substrate-free TiO2 film (tetragonal rutile, P42/mnm) with (101) orientation and 6 layers of cations, 2 by 1 cell, top and bottom faces each with 2 × (peroxidic O added) per 50 Å² cell | r2SCAN+rVV10 (remark: not checked against measurements) | surface stress along the cell's 9.17 Å edge (positive if tensile): 2.88 N/m | surface stress perpendicular to the cell's 9.17 Å edge (positive if tensile): 2.41 N/m | magnitude of the shear surface stress along the cell's 9.17 Å edge: 0.13 N/m